Computed values

* amorphous In-Ga-Zn-O (In:Ga:Zn = 1:4:1), Ga atom (bonded to 4 O at 1.81 to 1.85 Å), quenched sample no. 6, free of defects: r2SCAN with semicore states (remark: such values missed their lab check; a learned potential made the glass) ⁷¹Ga C_Q 22.1 MHz